the aqueous cleavage of the Si-O bond of SiH(GeH3)2-OH (a cluster model of SiGe) by acid hydrolysis with H3O⁺, 3 further explicit waters, etchant at 1 mol/L, associative path by ωB97M-V/SMD//B3LYP-D4 (remark: this method missed its lab check; probably too high, as the hydronium must stay beside the bond) -> electronic energy of the reactant complex relative to the separated reactants -37.2 kJ/mol, electronic energy of the first transition state relative to the separated reactants (Si-O forms and H transfer) -5.2 kJ/mol, electronic energy of the intermediate relative to the separated reactants (adduct) -15.1 kJ/mol, electronic energy of the second transition state relative to the separated reactants (Si-O breaks and H transfer) -4.9 kJ/mol
Si-Si oxidation in the Si(SiH₃)F₂-SiH₃ silicon cluster model by H₂O₂(aq), 2 additional explicit water molecules, 1 M etchant, stepwise oxidation by ωB97M-V/SMD//B3LYP-D4 (remark: this method missed its lab check) -> electronic energy of the reactant complex relative to the separated reactants -28.1 kJ/mol, electronic energy of the first transition state relative to the separated reactants (Si-O forms and H transfer) -12.8 kJ/mol, electronic energy of the intermediate relative to the separated reactants (adduct) -12.8 kJ/mol, electronic energy of the second transition state relative to the separated reactants (Si-O forms, Si-Si breaks, O-O breaks and 2 H transfers) 18.8 kJ/mol, electronic energy of the product complex relative to the separated reactants -584.6 kJ/mol
aqueous Si(OH)₂F-GeH₃ + OH⁻ reaction (Si–Ge cleavage, SiGe cluster model), 3 additional explicit water molecules, 1 M etchant, associative mechanism by ωB97M-V/SMD//B3LYP-D4 (remark: this method missed its lab check) -> electronic energy of the reactant complex relative to the separated reactants -101.4 kJ/mol, electronic energy of the first transition state relative to the separated reactants (Si-O forms) -46.6 kJ/mol, electronic energy of the first intermediate relative to the separated reactants (adduct) -102.3 kJ/mol, electronic energy of the second transition state relative to the separated reactants (Si-Ge breaks) -90.2 kJ/mol, electronic energy of the second intermediate relative to the separated reactants (with the bond broken and a new group on the center) -119.9 kJ/mol, electronic energy of the third transition state relative to the separated reactants (H transfer) -94.1 kJ/mol
Si-O bond breaking in the Al silicate model anion SiF₃-OAl(OH)₃⁻ by OH⁻ in aqueous solution, 3 additional explicit water molecules, 1 M etchant, associative mechanism by ωB97M-V/SMD//B3LYP-D4 (remark: this method missed its lab check; continuum solvation is poor at so high a charge; includes the metal's uptake of water; the metal may hold too few waters; forms with a further bridge, which can be much lower, were left out) -> electronic energy of the reactant complex relative to the separated reactants -70.8 kJ/mol, electronic energy of the first transition state relative to the separated reactants (Si-O forms) -52.3 kJ/mol, electronic energy of the first intermediate relative to the separated reactants (adduct) -42.8 kJ/mol, electronic energy of the second transition state relative to the separated reactants (2 H transfers) -39.9 kJ/mol, electronic energy of the second intermediate relative to the separated reactants (adduct) -132.3 kJ/mol, electronic energy of the third transition state relative to the separated reactants (2 H transfers) -49.5 kJ/mol
Ge–O scission of Ge(OH)F₂–OSiH₃ (cluster model of SiGe oxide) by H₂O₂ in aqueous solution, O–O bond conserved, 3 additional explicit water molecules, 1 M etchant, associative mechanism by ωB97M-V/SMD//B3LYP-D4 (remark: this method missed its lab check) -> electronic energy of the reactant complex relative to the separated reactants -38.0 kJ/mol, electronic energy of the first intermediate relative to the separated reactants (adduct) -53.2 kJ/mol, electronic energy of the second transition state relative to the separated reactants (H transfer) -50.6 kJ/mol, electronic energy of the second intermediate relative to the separated reactants (adduct) -58.8 kJ/mol, electronic energy of the third transition state relative to the separated reactants (Ge-O forms) -33.8 kJ/mol, electronic energy of the third intermediate relative to the separated reactants (adduct) -50.4 kJ/mol
aqueous Si(OH)₂F-OSi(OH)₃ + HF reaction (Si–O cleavage, SiO₂ cluster model), 4 additional explicit water molecules, 1 M etchant, associative mechanism by ωB97M-V/SMD//B3LYP-D4 (remark: this method missed its lab check) -> electronic energy of the reactant complex relative to the separated reactants -65.4 kJ/mol, electronic energy of the first transition state relative to the separated reactants (Si-F forms) -51.2 kJ/mol, electronic energy of the first intermediate relative to the separated reactants (adduct) -72.7 kJ/mol, electronic energy of the second transition state relative to the separated reactants (H transfer) -45.4 kJ/mol, electronic energy of the second intermediate relative to the separated reactants (adduct) -53.2 kJ/mol, electronic energy of the third transition state relative to the separated reactants (Si-O breaks) -44.6 kJ/mol
aqueous oxidation of the Ge-Ge bond of Ge(OGeH3)2(GeH3)-GeH3 (a cluster model of germanium under its native oxide) by HO2⁻, 3 additional explicit water molecules, 1 M etchant, stepwise oxidation by ωB97M-V/SMD//B3LYP-D4 (remark: this method missed its lab check) -> electronic energy of the reactant complex relative to the separated reactants -49.6 kJ/mol, electronic energy of the intermediate relative to the separated reactants (adduct) -62.4 kJ/mol, electronic energy of the second transition state relative to the separated reactants (Ge-O forms, Ge-Ge breaks and O-O breaks) 9.9 kJ/mol, electronic energy of the product complex relative to the separated reactants -434.3 kJ/mol
hydrolysis of the Si–N bond in the silicon nitride cluster model Si(NH₂)₂(OH)-NHSiH₃ by water in aqueous solution, associative reaction in pure water with 4 more waters included explicitly by ωB97M-V/SMD//B3LYP-D4 (remark: this method missed its lab check) -> electronic energy of the reactant complex relative to the separated reactants -40.5 kJ/mol, electronic energy of the first transition state relative to the separated reactants (Si-O forms) -12.1 kJ/mol, electronic energy of the first intermediate relative to the separated reactants (adduct) -13.6 kJ/mol, electronic energy of the second transition state relative to the separated reactants (2 H transfers) -3.0 kJ/mol, electronic energy of the second intermediate relative to the separated reactants (adduct) -81.2 kJ/mol, electronic energy of the third transition state relative to the separated reactants (H transfer) -32.1 kJ/mol